Computed values

compound	theory	remark	electron barrier [eV]	hole barrier [eV]
tetragonal Pd4S(100) on a trigonal Si3N4(10-10) substrate	r2SCAN+rVV10 with HSE06 band edges	this method failed a lab check: a barrier's change between two metals on one substrate	4.57	1.57
YCu5 on an O-terminated diamond(100) substrate	r2SCAN with HSE06 band edges	this method failed its lab check	4.81	0.49
cubic MgAu(100) on a tetragonal AgTcO4(001) substrate	r2SCAN+rVV10 with HSE06 band edges	this method failed a lab check: a barrier's change between two metals on one substrate	0.20	2.32
single-layer ZrNCl on a Ru(10-10) electrode	r2SCAN+rVV10 with HSE06 band edges	this method failed a lab check: a barrier's change between two contacts, against spectra	0.085	2.797